Calculated properties

r²SCAN+rVV10//rev-vdW-DF2 run on reaction Rh(Me-amd)(CO)2* → Rh(Me-amd)(CO)* + CO* on Rh(111) precovered with 10.2 H per nm², 1.57 nm² cell, Me-amd: N,N'-dimethylacetamidinate (remark: the same calculation in rev-vdW-DF2 missed its lab check on clean surfaces' barriers; the slab's lower magnetic state isn't used) finished: transition-state energy relative to the gas-phase reactant = -3.75 eV, difference in gas-referenced transition-state energy between the covered and clean surfaces (covered − clean) = 0.21 eV
optB88-vdW//rev-vdW-DF2 run on decomposition of surface-bound (CH3)3CNH2 to surface-bound CH3C(CH2)(CH3)NH2 and H on Ru(0001) with 2.9 coadsorbed CH2CHCH2 per nm², A = 1.02 nm² (remark: the same calculation in rev-vdW-DF2 missed its lab check on clean surfaces' barriers; any barrier to entering the layer is left out) finished: transition-state energy relative to the gas-phase reactant = -0.20 eV
rev-vdW-DF2 run on reaction Mo(CH2CHCH2)Cp(CO)2* → Mo(CH2CHCH2)(CO)2* + (Cp)* on Mo(110) precovered with 11.4 O per nm², A = 1.75 nm² (remark: this method missed its lab check on clean surfaces' barriers; the layer has a lower arrangement that the search missed; the layer rearranges into a higher form than its reference, and a lower one may exist; a lower path may have been missed; only an estimate, as no saddle converged; DFT didn't follow the whole path) finished: transition-state energy relative to the gas-phase reactant = 1.75 eV
optB88-vdW//rev-vdW-DF2 run on surface reaction Ir(acac)3* -> Ir(CH3C(O)CC(CH3)O)(acac)2* + H* on the (211) surface of Ir precovered with 5.5 H per nm², 1.82 nm² cell, acac: acetylacetonate (remark: the same calculation in rev-vdW-DF2 missed its lab check on clean surfaces' barriers; any barrier to entering the layer is left out) finished: transition-state energy relative to the gas-phase reactant = -0.97 eV